Calculated properties

| Crystal | Space group | Case | Functional | Remark | Result |
|---|---|---|---|---|---|
| ordered Ba0.5Sr0.5Al2Ge2 | Cmmm | - | DFT (PBEsol) | - | heat of formation -0.39 eV/atom |
| ordered YIn0.2Al0.8 | P4/mmm | - | DFT (PBEsol) | - | heat of formation -0.46 eV/atom |
| Sn3S3Se2Te | Cm | sheet, 1 layer | rVV10 | - | mean density of states in a window of roughly ±0.2 eV centred on EF 0.225 states/eV per atom |
| 2H-tantalum disulphide | - | Zr at the Ta position (Zr_Ta), on 1 of 8 sublattice sites | DFT-LDA | doubtful: it includes the strain energy of another functional's geometry | substitutional energy -0.46 eV |